Formula & Symmetry & Case & Functional & Remark & Result & observed \\
\hline
(010)-oriented Au$_2$RbCsSe$_2$ surface & Amm2 & thickness t = 10.8 Å & PBE & - & E$_{vac}$ − E$_{CBM}$ 2.50 eV & - \\
VTaFe$_2$O$_8$ & Amm2 & - & r2SCAN & - & formation energy -2.24 eV per atom & - \\
(110)-oriented 3C-gallium phosphide surface & - & thickness t = 11.7 Å & HSE06@PBE & - & calculated bandgap 1.86 eV & GaP (F-43m): band gap = 2.24 eV (p-type) \\
GaInSe$_2$ & P6$_3$mc & - & PET-MAD-S 1.6+D3(BJ) (machine-learned potential) & without LO-TO splitting & top zone-centre optical mode 269 1/cm & - \\
(10$\bar{1}$0)-oriented AlMg surface & R$\bar{3}$m & thickness t = 3.5 Å & PBEsol & - & surface energy 0.93 J/m2 & - \\
NaLiTaNbO6 & R3 & - & PBEsol & - & bulk modulus B 117 GPa & - \\
R8 silicon & - & - & HSE06 & - & calculated smallest valence-to-conduction band gap at the same k-point 1.209 eV & Si (phase not stated): smallest direct gap = 3.4 eV (4.2 K, at Γ point) \\
(010)-oriented Al$_2$CuAg$_2$ surface & Immm & thickness t = 5.9 Å & r2SCAN & - & N(E) within ~0.2 eV of E$_F$ 0.442 states/eV per atom & - \\